We ran CCSD(T)//ωB97X-D3(BJ) on the gas-phase addition MoOCl4 + H2 → MoH(OH)Cl4 (remark: not checked against measurements) and found that its heat of reaction ΔH at 298 K is 81.0 kJ/mol. We ran CCSD(T)//ωB97X-D3(BJ) on the bimolecular gas-phase insertion step SiH$_{2}$ + SiHCl$_{3}$ → SiH$_{3}$SiCl$_{3}$ and found that its heat of reaction ΔH at 298 K is -224.6 kJ/mol. We ran PW6B95-D3(BJ)//ωB97X-D3(BJ) on the gas-phase reaction HfCp2Cl2 + SiH(OSiH3)3 → Hf(Si(OSiH3)3)Cp2Cl + HCl (second reactant: a molecular model of a hydride; surface modeled: silica) (remark: not checked against measurements) and found that its heat of reaction ΔH at 298 K is 145.8 kJ/mol. We ran CCSD(T)//ωB97X-D3(BJ) on the homogeneous gas-phase silylation step Zn(CH$_{3}$)$_{2}$ + Si$_{2}$H$_{6}$ → Zn(SiH$_{3}$)(CH$_{3}$) + SiH$_{3}$CH$_{3}$ (remark: not checked against measurements) and found that its heat of reaction ΔH at 298 K is -27.3 kJ/mol.